DFT results

When gaseous tBu (name: tert-butyl radical) is calculated with ωB97M-V without VV10//ωB97X-D3(BJ), the dipole moment is 0.21 D.
We ran scalar-relativistic r2SCAN on an isolated pair of neutral Sc and Tl atoms (lowest electronic state found, positive if the Tl end is positive) and found that its μ(R = 0.3 Å) is 2.48 D, its μ(R = 0.35 Å) is 2.76 D, its μ(R = 0.4 Å) is -0.38 D, its μ(R = 0.45 Å) is -1.75 D, its μ(R = 0.5 Å) is -2.09 D and its μ(R = 0.6 Å) is -4.84 D.
We ran PBE0-D3(BJ) on gaseous [LuF3]2 and found that its dipole moment is 0.01 D, its orbital energy of the HOMO is -10.82 eV, its calculated ΔE_HOMO-LUMO is 8.79 eV, its ZPE correction to the electronic energy is 29.8 kJ mol⁻¹, its standard entropy S° at 298 K is 461 J/(mol K) and its ω of the strongest IR band (harmonic) is 587 cm^-1.
We ran PBE0-D3(BJ) on gaseous LaCl2(OtBu) and found that its dipole moment is 4.86 D, its orbital energy of the HOMO is -8.07 eV, its calculated ΔE_HOMO-LUMO is 6.10 eV, its ZPE correction to the electronic energy is 332.4 kJ mol⁻¹, its standard entropy S° at 298 K is 476 J/(mol K) and its ω of the strongest IR band (harmonic) is 1016 cm^-1.
When gaseous HfH(CH3)Cp2 is calculated with ωB97X-D3(BJ), the dipole moment is 2.21 D.
When gaseous FeCl(CO)2 (name: dicarbonylchloroiron) is calculated with ωB97M-V without VV10//ωB97X-D3(BJ) (remark: a ground state's spin is unsure), the dipole moment is 4.32 D.
We ran PBE0-D3(BJ) on gaseous GaCl3(NH3) and found that its dipole moment is 6.05 D, its orbital energy of the HOMO is -8.64 eV, its calculated ΔE_HOMO-LUMO is 7.38 eV, its ZPE correction to the electronic energy is 112.8 kJ mol⁻¹, its standard entropy S° at 298 K is 382 J/(mol K) and its ω of the strongest IR band (harmonic) is 1237 cm^-1.
We ran PBE0-D3(BJ) on gaseous Si(SiMe3)(NMe2)3 and found that its dipole moment is 0.33 D, its orbital energy of the HOMO is -5.71 eV, its calculated ΔE_HOMO-LUMO is 5.42 eV, its ZPE correction to the electronic energy is 946.1 kJ mol⁻¹, its standard entropy S° at 298 K is 647 J/(mol K) and its ω of the strongest IR band (harmonic) is 2968 cm^-1.
When gaseous AlMe2(iPr-amd) (iPr-amd: N,N'-diisopropylacetamidinato) is calculated with PBE0-D3(BJ), the dipole moment is 3.86 D, the orbital energy of the HOMO is -6.17 eV, the calculated ΔE_HOMO-LUMO is 5.78 eV, the ZPE correction to the electronic energy is 829.9 kJ mol⁻¹, the standard entropy S° at 298 K is 579 J/(mol K) and the ω of the strongest IR band (harmonic) is 1580 cm^-1.
We ran ωB97M-V without VV10//ωB97X-D3(BJ) on gaseous TaO2F (name: fluorodioxotantalum) and found that its dipole moment is 5.62 D.
When gaseous Al(NH3) (name: amminealuminium) is calculated with ωB97M-V without VV10//ωB97X-D3(BJ) (remark: a structure keeps a stray imaginary mode), the dipole moment is 4.77 D.
We ran scalar-relativistic r2SCAN on a pair of neutral Cr and Zn atoms in vacuum (for the lowest state found, signed by the polarity of the zinc end) and found that its μ(R = 1.2 Å) is -4.26 D, its μ(R = 1.3 Å) is -2.54 D, its μ(R = 1.4 Å) is -0.03 D, its μ(R = 1.5 Å) is -0.13 D, its μ(R = 1.6 Å) is -0.23 D and its μ(R = 1.8 Å) is -0.40 D.
When a pair of neutral Zn and Y atoms in vacuum (for the lowest state found, signed by the polarity of the yttrium end) is calculated with scalar-relativistic r2SCAN, the μ(R = 0.25 Å) is -1.33 D, the μ(R = 0.3 Å) is 2.15 D, the μ(R = 0.35 Å) is 4.32 D, the μ(R = 0.4 Å) is -0.93 D, the μ(R = 0.45 Å) is 3.38 D and the μ(R = 0.5 Å) is 2.65 D.
When gaseous TiS (name: titanium monosulfide) is calculated with ωB97M-V without VV10//ωB97X-D3(BJ), the dipole moment is 6.32 D.
When a pair of neutral He and Nb atoms in vacuum (for the lowest state found, signed by the polarity of the niobium end) is calculated with scalar-relativistic r2SCAN, the μ(R = 0.7 Å) is 1.26 D, the μ(R = 0.8 Å) is 1.31 D, the μ(R = 0.9 Å) is 1.25 D, the μ(R = 1 Å) is 1.10 D, the μ(R = 1.1 Å) is 0.91 D and the μ(R = 1.2 Å) is 0.69 D.
When gaseous MoO(SiH2ClO)ClI2 is calculated with ωB97X-D3(BJ), the dipole moment is 2.78 D.